DFT results

Task: estimate the LAK ΔSCF on r2SCAN geometries result for a Mo atom (bonded to 1 H at 1.85 Å and 10 Mo at 2.60 to 3.18 Å; bonded to the added H; in the electrode's outer plane) at H on O's site (1.8 Å into the monoclinic HfO2(010) from the electrode's outer plane) in a stack of Mo(110)/m-HfO$_2$(010)/Mo(110) stack with 5.6 extra O atoms per nm² (remark: atoms' shifts narrowly missed their lab check; one small model of the interface).
Answer: core-level Mo 3d binding-energy shift (relative to the same atom without the defect) -0.24 eV